| formula | case | functional | Ta–O bond length to the phenolic donor [angstrom] | Ta–O bond length to the ligand's carbonyl group [angstrom] | Ta–O_oxo distance [angstrom] | minimum Ta–OH bond distance [angstrom] | max. tantalum–hydroxide bond length r(Ta–OH) [angstrom] |
|---|---|---|---|---|---|---|---|
| aqueous [TaO(C6H5O3)(OH)3]⁻ | distorted octahedral, singlet, ligand bound by 1 carbonyl O and 1 phenolic O; ligand, in any protonation state: maltolate | B3LYP-D4/C-PCM with no outer waters | 2.104 | 2.358 | 1.788 | 2.002 | 2.010 |